## amorphous SiO2 with 4.1×10¹⁴ OH/cm², RuO4 adsorbed on a full inhibitor layer of methanesulfonic acid (bound by MeSO3H + OH* → CH3SO3* + H2O; 3.4 per nm²), less one molecule per cell,, cell footprint 1.45 nm², gas pressure set to 10 Pa
transition-state theory on optB88-vdW//r2SCAN+rVV10 results
remark: not checked against measurements; one patch of a glass that a learned potential made; the slab has a lower form; with estimated vibrations
log10(θ) at adsorption-desorption equilibrium for the intact molecule, 250 °C, reactions ignored: -5.8

## amorphous Si3N4 with 4.3 NH2 and 4.3 NH per 100 Å² of surface, HfCl4 adsorbed on a full inhibitor layer of HCOOH (bound by HCOOH + NH2* → CHO2* + NH3; 4.3 per nm²), cell footprint 1.16 nm², gas pressure set to 10 Pa
transition-state theory on optB88-vdW//r2SCAN+rVV10 results
remark: not checked against measurements; one patch of a glass that a learned potential made; the slab has a lower form; with estimated vibrations
log10(θ) at adsorption-desorption equilibrium for the intact molecule, 250 °C, reactions ignored: 0.0